With r²SCAN+rVV10, we obtain for pyridine adsorbed on amorphous HfO2 with 6.7 OH per nm² (non-dissociative adsorption, θ = 0.84 nm⁻²) (remark: one small patch, and a learned potential made the glass) a substrate deformation energy E_def,sub of 0.22 eV, an adsorbate deformation energy of 0.01 eV, an interaction energy of the deformed adsorbate and surface of -1.60 eV and a nonlocal dispersion contribution to the adsorption energy of -0.49 eV.